First-principles data

| compound | case | theory | remark | common logarithm of the net per-site reaction rate in s⁻¹ at 150 °C, competition from other reactions ignored | common logarithm of the net per-site reaction rate in s⁻¹ at 250 °C, competition from other reactions ignored | common logarithm of the net per-site reaction rate in s⁻¹ at 350 °C, competition from other reactions ignored |
|---|---|---|---|---|---|---|
| amorphous SiO2 with 4.1 OH per nm² | reaction [C2H3O2]* + Hf(OtBu)4 → OtBu* + [C2H3O2]Hf(OtBu)3 (Hf(OtBu)4 = tetrakis(tert-butoxo)hafnium) at a full inhibitor layer of acetic acid (bound by AcOH + OH* → C2H3O2* + H2O; 3.4 per nm²), less one molecule per cell,, 1.45 nm² cell, gas at 10 Pa | transition-state theory on optB88-vdW//r²SCAN+rVV10 | not checked against measurements; one patch of a glass that a learned potential made; the slab has a lower form; with estimated vibrations | 0.1 | -1.1 | -1.9 |